1. (0001)-oriented AlN with OH (θ = 0.75) and H2O (θ = 0.25) preadsorbed on separate top Al atoms, plus HCl adsorbed at an areal density of 4.0 × 10¹⁴ cm⁻², 1.00 nm² cell: r²SCAN+rVV10 (remark: a rebuilt layer, which a real surface needn't reach; the polar slab has an unscreened field; the starting surface has a lower form) vacuum-referenced VBM of the slab's upper half -6.99 eV, LUMO level of the upper half of the slab relative to vacuum -2.49 eV
2. H-terminated Ge(111) (one H per top Ge) with 1.6 O per nm² adsorbed, 1.25 nm² cell: r²SCAN+rVV10 (remark: this method missed its lab check on level shifts) vacuum-referenced VBM of the slab's upper half -4.66 eV, LUMO level of the upper half of the slab relative to vacuum -3.89 eV
3. bare InP(110) following iodine adsorption, 2.7 × 10¹⁴ cm⁻² I added, 1.47 nm² cell: HSE06//r²SCAN+rVV10 (remark: a rebuilt layer, which a real surface needn't reach; r2SCAN+rVV10 missed its lab check on level shifts) vacuum-referenced VBM of the slab's upper half -6.19 eV, LUMO level of the upper half of the slab relative to vacuum -4.48 eV
4. rutile GeO2(110) pre-fluorinated to 5.6 terminal and 5.6 bridging F per nm², with 1.9 HF per nm² subsequently adsorbed, 1.07 nm² cell: r²SCAN+rVV10 (remark: sensitive to the slab's thickness) vacuum-referenced VBM of the slab's upper half -9.93 eV, LUMO level of the upper half of the slab relative to vacuum -7.21 eV
5. initially bare GaN(10-10), after replacing 2 N by 3 O at 1.0 places per nm², 0.99 nm² cell: r²SCAN+rVV10 vacuum-referenced VBM of the slab's upper half -6.22 eV, LUMO level of the upper half of the slab relative to vacuum -4.40 eV
6. originally adsorbate-free Si(111) in the (2×2) adatom/rest-atom reconstruction, with 10.4 I nm⁻² added by adsorption, 1.53 nm² cell: r²SCAN+rVV10 (remark: a rebuilt layer, which a real surface needn't reach; this method missed its lab check on level shifts) vacuum-referenced VBM of the slab's upper half -5.12 eV, LUMO level of the upper half of the slab relative to vacuum -4.85 eV
7. α-quartz SiO2(0001) with 9.7 F per nm², after adsorption of 0.7 HF per nm², 1.44 nm² cell: HSE06//r²SCAN+rVV10 (remark: a rebuilt layer, which a real surface needn't reach) vacuum-referenced VBM of the slab's upper half -10.07 eV, LUMO level of the upper half of the slab relative to vacuum -1.85 eV